r²SCAN+rVV10 gives LiInTeSe in #9 a field gradient Vzz (Li) of 0.057 ×10²¹ V/m², a field gradient's asymmetry (Li) of 0.93, a quadrupole coupling size (Li) of 0.056 MHz, a highest NQR line (Li) of 0.032 MHz, a field gradient Vzz (In) of 0.62 ×10²¹ V/m² and a field gradient's asymmetry (In) of 0.55.

r²SCAN+rVV10 shifted to the HSE06 gap gives Cs<sub>2</sub>BeS<sub>2</sub> in #14 a refractive index at long wavelengths of 1.88, an electronic permittivity of 3.55, a refractive index at 589 nm of 1.94, a birefringence at long wavelengths of 0.051, a birefringence at 589 nm of 0.060 and a Abbe number of 22.

r2SCAN gives Y<sub>6</sub>Au<sub>2</sub>Se<sub>3</sub>S in #12 a mean Bader basin volume (Y) of 15.9 Å³, a mean Bader basin volume (Au) of 35.4 Å³, a mean Bader basin volume (Se) of 31.9 Å³ and a mean Bader basin volume (S) of 29.4 Å³.

HSE06 gives CuV<sub>5</sub>O<sub>12</sub> in #5 a sizes of the largest moments within atomic spheres (V) of 1.47 μB.

r²SCAN+rVV10 predicts that K<sub>2</sub>Y<sub>2</sub>ZrSe<sub>6</sub> in #12 has a shear modulus of 22.4 GPa, a Young's modulus of 55.4 GPa, a Poisson ratio of 0.23, a density of 4.17 g/cm³, a hydrostatic bulk modulus of 33.2 GPa and a universal anisotropy index of 0.91.

r²SCAN+rVV10 gives YMgSb<sub>2</sub> in #129 an elastic constant (C11) of 105 GPa, an elastic constant (C12) of 42.6 GPa, an elastic constant (C13) of 33.3 GPa, an elastic constant (C33) of 106 GPa, an elastic constant (C44) of 29.6 GPa and an elastic constant (C66) of 45.7 GPa.

HSE06 predicts that BaCoPuO<sub>5</sub> in #15 has a theoretical band gap of 1.8 eV.

r²SCAN+SOC gives RbNaSe<sub>3</sub> in #36 a r2SCAN gap with the coupling of 1.17 eV.